Q: What does ωB97M(2) with measured sublimation enthalpies give for the reaction Rh(C2H4)2(acac)(g) + 9/2 CH3CH(CH3)OH(g) → Rh(s) + Hacac(g) + 9/2 CH3C(CH3)O(g) + 4 CH4(g) (Hacac: acetylacetone (enol), acac: acetylacetonate) (remark: the same calculation in ωB97M-V missed its lab check)?
A: The ΔH_r at 298 K is -1.74 eV.

Q: What does ωB97M(2) with measured sublimation enthalpies give for the reaction MoH2Cp2(g) + 2 CH3CH(CH3)OH(g) → Mo(s) + 2 cyclo[CH2CH2CH2CHCH](g) + 2 CH3C(CH3)O(g) (remark: the same calculation in ωB97M-V missed its lab check)?
A: The ΔH_r at 298 K is -0.70 eV.

Task: estimate the CCSD(T) with measured sublimation enthalpies result for the reaction RuCl4(g) + Si2H6(g) → Ru(s) + 2 SiCl2(g) + 3 H2(g).
Answer: ΔH_r at 298 K -3.15 eV

Task: estimate the CCSD(T) with measured sublimation enthalpies and rev-vdW-DF2's formation energy of the solid result for the reaction Ti(N(CH3)2)3Cp(g) + 2 SiH2I2(g) → TiSi2(s) + CpH(g) + 3 CH3NCH2(g) + H2(g) + 4 HI(g).
Answer: ΔH_r at 298 K 5.88 eV

Q: What does CCSD(T) with measured sublimation enthalpies give for the reaction Ir(EtCp)(cod)(g) + 2 chd(g) → Ir(s) + cyclo[C(CHCH3)CHCHCHCH](g) + 10/3 C6H6(g) + 9/2 H2(g) (chd: 1,3-cyclohexadiene, cod: 1,5-cyclooctadiene)?
A: The ΔH_r at 298 K is 1.28 eV.

Q: What does CCSD(T) with measured sublimation enthalpies and rev-vdW-DF2's formation energy of the solid give for the reaction TaI5(g) + 13/4 SiH3CH3(g) → TaSi2(s) + 5/4 SiI4(g) + 13/4 H2(g) + 13/4 CH4(g)?
A: The ΔH_r at 298 K is -2.76 eV.

Q: What does ωB97M-V with measured sublimation enthalpies and rev-vdW-DF2's formation energy of the solid give for the reaction Ti(N(CH3)2)3Cp(g) + 2 [Al(N(CH3)2)3]2(g) → Al3Ti(s) + AlCp(g) + 15 CH3NCH2(g) + 15/2 H2(g) (remark: this method missed its lab check)?
A: The ΔH_r at 298 K is 25.05 eV.

Q: What does CCSD(T) with measured sublimation enthalpies and rev-vdW-DF2's formation energy of the solid give for the overall reaction Mo(C6H6)2(g) + 2 SiH2I2(g) = MoSi2(s) + 2 C6H6(g) + 4 HI(g)?
A: The ΔH_r at 298 K is -1.06 eV.

Q: What does CCSD(T) with measured sublimation enthalpies and rev-vdW-DF2's formation energy of the solid give for the reaction Ru(Me-amd)2(CO)2(g) + 6 Al(CH3)3(g) → RuAl6(s) + 2 CH3CHNCH3(g) + CH2NH(g) + HCN(g) + 2 CO(g) + 18 CH3(g) (Me-amd: N,N'-dimethylacetamidinate)?
A: The ΔH_r at 298 K is 31.60 eV.

Task: estimate the ωB97M(2) with measured sublimation enthalpies and rev-vdW-DF2's formation energy of the solid result for the reaction 3/2 [RhCl3]2(g) + 17/6 Si3H8(g) → Rh3Si4(s) + 9/2 SiCl2(g) + 34/3 H2(g) (remark: the same calculation in ωB97M-V missed its lab check).
Answer: ΔH_r at 298 K -13.54 eV

Q: What does ωB97M(2) with measured sublimation enthalpies and rev-vdW-DF2's formation energy of the solid give for the reaction Ni(iPr-dad)2(g) + 2 SiH4(g) → NiSi2(s) + 8/3 CH3C(CH2)NH2(g) + 4/3 CH2CNH(g) + 8/3 C2H4(g) + 10/3 H2(g) (iPr-dad: 1,4-diisopropyl-1,4-diazabutadiene) (remark: the same calculation in ωB97M-V missed its lab check)?
A: The ΔH_r at 298 K is 3.18 eV.

Task: estimate the CCSD(T) with measured sublimation enthalpies and rev-vdW-DF2's formation energy of the solid result for the reaction RuH2(PF3)4(g) + 3/2 [Al(CH3)2Cl]2(g) + 1/2 H2(g) → RuAl(s) + 2 Al(CH3)3(g) + 4 PF3(g) + 3 HCl(g).
Answer: ΔH_r at 298 K 6.69 eV

Task: estimate the CCSD(T) with measured sublimation enthalpies and rev-vdW-DF2's formation energy of the solid result for the reaction TaI5(g) + 7/3 [AlI3]2(g) + 7 H2(g) → Al3Ta(s) + 5/3 AlI3(g) + 14 HI(g).
Answer: ΔH_r at 298 K 12.76 eV

Q: What does ωB97M-V with measured sublimation enthalpies and rev-vdW-DF2's formation energy of the solid give for the reaction 1/2 [CoCl2]2(g) + 3/2 Si2H6(g) → CoSi2(s) + SiCl2(g) + 9/2 H2(g) (remark: this method missed its lab check)?
A: The ΔH_r at 298 K is -2.40 eV.